orthorhombic Rb<sub>2</sub>K<sub>2</sub>Au<sub>4</sub>Se<sub>3</sub>S [Imm2] by HSE06 (remark: doubtful: it includes the strain energy of another functional's geometry) => ΔE<sub>mix</sub> vs. Amm2 RbKAu<sub>2</sub>S<sub>2</sub> and Amm2 RbKAu<sub>2</sub>Se<sub>2</sub> 2.841 meV/atom